Computed values

formula	space group	case	theory	remark	result
rhombohedral TaSTe	R3m, rhombohedral	-	r2SCAN+D3(BJ)	-	electronic density of states near the Fermi level (within about 0.2 eV) 0.851 states/eV per atom; mean Fermi speed 2.448 10⁵ m/s
cubic BeAlB(110) slab	F-43m, cubic	slab thickness = 5.2 Å	GGA-PBEsol	-	surface energy 2.01 J m-2
orthorhombic Sr2Pt5Cd5	Amm2, orthorhombic	-	GGA-PBEsol	-	a 9.176 Å; b 5.682 Å; c lattice constant 9.446 Å
C54 titanium disilicide(001) slab	-	slab thickness = 6.4 Å	DFT-LDA	-	electronic density of states near the Fermi level (within about 0.2 eV) 0.861 states/eV per atom
orthorhombic NiTiTa2O8	Imm2, orthorhombic	W_Ta (site 2 of 2), substituted fraction x = 1/6	GGA-PBE	-	substitution energy 2.72 eV
hexagonal Nb2MoCN2(11-20) slab	P-6m2, hexagonal	slab thickness = 7.4 Å	MACE-MPA-0 (machine-learned potential)	-	surface energy 2.16 J m-2
orthorhombic TaTi3Si4	Pmmm, orthorhombic	neutral V_Ti (site 3 of 3), 32-atom host supercell	GGA-PBE	-	electronic density of states near the Fermi level (within about 0.4 eV) 0.597 states/eV per atom
trigonal aluminum antimonide (AlSb)	P3m1, trigonal	neutral V_Sb, biaxially strained by -0.75% in the (0001) plane, cell of 36 atoms	GGA-PBEsol	doubtful	net spin magnetisation per cell 0.247 μB; largest atomic spin magnetic moment 0.011 μB
tetragonal ordered ZnS0.5Se0.5	P-4m2, tetragonal	Mn_Zn, x_Mn = 6.25%	GGA-PBEsol	-	net spin magnetisation per cell 5 μB; largest atomic spin magnetic moment 4.050 μB
MgCdTe2	Cm	-	PET-OMat-S (machine-learned potential)	-	atomic volume 35.4 A^3/atom
trigonal PdNiIn3(11-20) slab	P3m1, trigonal	slab thickness = 8.9 Å	PET-OMat-S (machine-learned potential)	-	surface energy 0.77 J m-2
rhombohedral MnBi2Te4	R-3m, rhombohedral	2D slab, 1 layer thick	vdW-DF-C09	-	ionization potential 4.77 eV